Within r2SCAN, InGaZnO₄ (R3m) doped with boron to 7.7×10²⁰ atoms/cm³ (6.25% of the indium sites) (crystal with Ga and Zn in separate layers, periodic array of neutral dopants, at the undoped r2SCAN lattice, site symmetry 3m) (remark: not checked against measurements; another form is close in energy, and other methods may prefer it) is found to have a mean nearest-neighbor distance of B of 2.216 Å, a shortest nearest-neighbor distance of B of 1.419 Å, a longest nearest-neighbor distance of B of 3.012 Å, a displacement of B from the lattice site of 0.99 Å, a mean nearest-neighbor distance of the replaced atom in the undoped host of 2.188 Å and a mean linear lattice strain if the cell were freed of -0.123 %.
Within r2SCAN, the F-43m InP host with boron incorporated at 3.12% of the indium lattice positions (6.1×10²⁰ cm⁻³) (periodic array of neutral dopants, at the undoped r2SCAN+rVV10 lattice, site symmetry -43m) (remark: not checked against measurements) is found to have a mean nearest-neighbor distance of B of 2.094 Å, a displacement of B from the lattice site of 0.00 Å and a mean nearest-neighbor distance of the replaced atom in the undoped host of 2.549 Å.